First-principles data

r2SCAN+rVV10 and r2SCAN predicts that Cd3HgSe4 (Pmn21, No. 31) has an elastic constant (C44) of 11.5 GPa, an elastic constant (C55) of 11.5 GPa and an elastic constant (C66) of 12.4 GPa. r2SCAN and r2SCAN+rVV10 gives C2H4AgN5O5 (Cc) a static dielectric constant of 5.5.